Crystal	Symmetry	Case	Functional	Remark	Result
zirconium copper nitride Zr<sub>4</sub>CuN<sub>2</sub>	P2<sub>1</sub>/m	W<sub>Zr</sub> (16-fold site), substituted fraction x = 1/16	DFT-HSE06	-	electronic density of states near the Fermi level (within about 0.4 eV) 0.296 states/eV per atom
strontium ruthenium germanide SrRuGe<sub>3</sub>	P6<sub>3</sub>/mmc	neutral Ge<sub>i</sub>, 30-atom host supercell	DFT-r2SCAN	-	greatest distance moved by any host atom 1.123 angstrom
AuCu2In4	-	(100) film, about 11 Å thick (on the ordered crystal's own axes), with Cd for the outermost In	DFT-PBEsol	-	electronic density of states near the Fermi level (within about 0.2 eV) 0.416 states/eV per atom
Al4 As1 Sb3	I-42m	neutral As<sub>Al</sub> (site 2 of 2), 32-atom host supercell	DFT-PBEsol	-	calculated HOMO-LUMO gap 0.099 eV
S1 Se5 Sn6	C2/m	(010) slab, t<sub>film</sub> = 18.9 Å	HISS	doubtful: it includes the strain energy of another functional's geometry	E<sub>surf</sub> 0.20 J/m^2
lithium magnesium hydride LiMgH<sub>3</sub>	R-3	Zn<sub>Li</sub>, substituted fraction x = 1/8	SevenNet-l3i5 (machine-learned potential)	-	substitution energy E<sub>sub</sub> 1.61 eV
As1 S2 Sc4	Cmcm	-	MACE-MPA-0 (machine-learned potential)	-	V/N 19.3 Å3/atom
HfCu2Si2	I4/mmm	Zn substituting for Si, 1 in 10	PET-OMat-S (machine-learned potential)	-	substitution energy E<sub>sub</sub> 0.37 eV
Y-Nb-Sn compound YNbSn	P4/nmm	(100) slab, t<sub>film</sub> = 8.3 Å	DFT-PBEsol	-	WF 3.75 eV
ZrTi2Ni4Si4	Immm	-	DFT-r2SCAN	-	calculated E<sub>gap</sub> 0.00 eV
Sr-In-Sn compound Sr<sub>2</sub>InSn	Fm-3m	(110) slab, t<sub>film</sub> = 8.5 Å	DFT-r2SCAN	-	⟨d<sub>NN</sub>⟩ 3.479 angstrom; film thickness (nucleus to nucleus) 5.944 angstrom; separation of the closest pair of atoms 3.428 angstrom
Zr-Au-In compound Zr<sub>4</sub>Au<sub>3</sub>In	P4/mmm	neutral Au<sub>i</sub>, pure-element reservoirs, 32-atom supercell	r2SCAN+SOC	doubtful: it includes the strain energy of another functional's geometry	ΔE<sub>f</sub> 1.48 eV
Nb-Mo compound Nb<sub>4</sub>Mo	I4/m	-	MACE-MPA-0 (machine-learned potential)	-	compression modulus 190 GPa
Ge3 Si1 Ti2	Pm	-	SG4	-	mixing energy relative to TiSi<sub>2</sub> and TiGe<sub>2</sub> in the Cmcm structure 6.053 meV per atom
B1 scandium monosulphide	-	Ga<sub>Sc</sub>, substituted fraction x = 1/16	DFT-HSE06	-	electronic density of states near the Fermi level (within about 0.4 eV) 0.384 states/eV per atom
Ce2 O2 S1	P-3m1	-	PET-OMat-S (machine-learned potential)	-	V/N 18.4 Å3/atom